Q: What does PBEsol+U give for cubic perovskite BaMoO3 ((001) plane strained biaxially by +1.2%)?
A: The wavenumber of the lowest-lying optical phonon at the Brillouin zone centre (negative if imaginary) is 131.1 cm^-1.

Q: What does DFT (PBEsol) give for CuPd3 (I4/mmm) (remark: without LO-TO splitting)?
A: The top zone-centre optical mode is 234 cm^-1.

Task: estimate the OFR2 result for MnFe3 (Pm-3m).
Answer: calculated bandgap energy 0.00 eV

Q: What does DFT-LDA give for Cd2STe (R-3m) (at p = 2 GPa)?
A: The wavenumber of the lowest-lying optical phonon at the Brillouin zone centre (negative if imaginary) is 76.44 cm^-1.

Q: What does HSE06 hybrid DFT give for Ni6Zn2C (Fm-3m)?
A: The formation energy is -0.15 eV per atom.

Task: estimate the MACE-MPA-0 (machine-learned potential) result for hafnium indium carbide (Hf2InC) (R3m).
Answer: energy difference ΔE with respect to the P63/mmc phase 15.78 meV per atom

Q: What does DFT-LDA give for Ni2CuIn (Fm-3m)?
A: The calculated bandgap energy is 0.00 eV.

Q: What does MACE-MPA-0 (machine-learned potential) give for La2NiSb (Amm2)?
A: The wavenumber of the lowest-lying optical phonon at the Brillouin zone centre (negative if imaginary) is 65.80 cm^-1.